First-principles data

Within DFT (r2SCAN), HfNa3S8Y3 [R-3m] is found to have a number of electrons in occupied 4d states per Y atom of 1.7, a number of electrons in occupied 5d states per Hf atom of 2.5, a number of electrons in occupied 3p states per S atom of 4.9 and a band center ε_3p − E_VBM of occupied S states of -1.66 eV.
Within DFT (r2SCAN), Cu2LaMgZn [I-4m2] is found to have a number of electrons in occupied 5d states per La atom of 2.6, an occupied La 5d band center relative to the Fermi level of -2.07 eV, a number of electrons in occupied 4f states per La atom of 0.2, an occupied La 4f band center relative to the Fermi level of -1.66 eV, a number of electrons in occupied 3d states per Cu atom of 9.8 and an occupied Cu 3d band center relative to the Fermi level of -3.22 eV.
Within r²SCAN+rVV10, Cl10CoGd6 [P-1] is found to have a number of electrons in occupied 5d states per Gd atom of 1.8, a band center ε_5d − E_VBM of occupied Gd states of -3.37 eV, a number of electrons in occupied 4f states per Gd atom of 7.1, a band center ε_4f − E_VBM of occupied Gd states of -6.05 eV, a number of electrons in occupied 3d states per Co atom of 7.7 and a band center ε_3d − E_VBM of occupied Co states of -2.28 eV.
Within r²SCAN+rVV10, Cl5CuRbSb [C2/c] is found to have a number of electrons in occupied 4p states per Rb atom of 6.0, a band center ε_4p − E_VBM of occupied Rb states of -10.62 eV, a number of electrons in occupied 3d states per Cu atom of 9.8, a band center ε_3d − E_VBM of occupied Cu states of -0.64 eV, a number of electrons in occupied 5s states per Sb atom of 2.0 and a band center ε_5s − E_VBM of occupied Sb states of -8.47 eV.
Within DFT (r2SCAN), Zr5ZnAs3 [P63/mcm] is found to have a number of electrons in occupied 4p states per As atom of 3.7 and an occupied As 4p band center relative to the Fermi level of -4.06 eV.
Within r²SCAN+rVV10, PoTb [Fm-3m] is found to have a number of electrons in occupied 5d states per Tb atom of 2.3, an occupied Tb 5d band center relative to the Fermi level of -3.17 eV, a number of electrons in occupied 6p states per Po atom of 4.4 and an occupied Po 6p band center relative to the Fermi level of -4.51 eV.
Within DFT (r2SCAN), MgSnSr [Pnma] is found to have a number of electrons in occupied 5s states per Sn atom of 1.7, an occupied Sn 5s band center relative to the Fermi level of -7.51 eV, a number of electrons in occupied 5p states per Sn atom of 4.5 and an occupied Sn 5p band center relative to the Fermi level of -2.03 eV.
Within DFT (r2SCAN), GaLiO8S2 [C2/m] is found to have a number of electrons in occupied 4s states per Ga atom of 0.5, a band center ε_4s − E_VBM of occupied Ga states of -8.49 eV, a number of electrons in occupied 4p states per Ga atom of 0.9, a band center ε_4p − E_VBM of occupied Ga states of -6.75 eV, a number of electrons in occupied 3p states per S atom of 1.2 and a band center ε_3p − E_VBM of occupied S states of -6.42 eV.
BaAgBi2 [P4/nmm] was studied in r²SCAN+rVV10, where its number of electrons in occupied 5p states per Ba atom equals 6.0, its occupied Ba 5p band center relative to the Fermi level equals -13.37 eV, its number of electrons in occupied 4d states per Ag atom equals 9.8, its occupied Ag 4d band center relative to the Fermi level equals -4.65 eV, its number of electrons in occupied 6s states per Bi atom equals 1.9 and its occupied Bi 6s band center relative to the Fermi level equals -10.47 eV.
Within DFT (r2SCAN), Ba2Pd2Al [Fdd2] is found to have a number of electrons in occupied 5p states per Ba atom of 6.0, an occupied Ba 5p band center relative to the Fermi level of -13.95 eV, a number of electrons in occupied 4d states per Pd atom of 9.6, an occupied Pd 4d band center relative to the Fermi level of -2.91 eV, a number of electrons in occupied 3p states per Al atom of 2.6 and an occupied Al 3p band center relative to the Fermi level of -1.86 eV.
Within r²SCAN+rVV10, Tl2SnCl2F2 [I4/mmm] is found to have a number of electrons in occupied 6s states per Tl atom of 1.9, a band center ε_6s − E_VBM of occupied Tl states of -5.03 eV, a number of electrons in occupied 6p states per Tl atom of 0.6, a band center ε_6p − E_VBM of occupied Tl states of -4.41 eV, a number of electrons in occupied 5s states per Sn atom of 1.8 and a band center ε_5s − E_VBM of occupied Sn states of -4.80 eV.
Within r²SCAN+rVV10, AgCl5LaTl [C2/c] is found to have a number of electrons in occupied 4f states per La atom of 0.2, a band center ε_4f − E_VBM of occupied La states of -1.72 eV, a number of electrons in occupied 3p states per Cl atom of 5.5 and a band center ε_3p − E_VBM of occupied Cl states of -2.18 eV.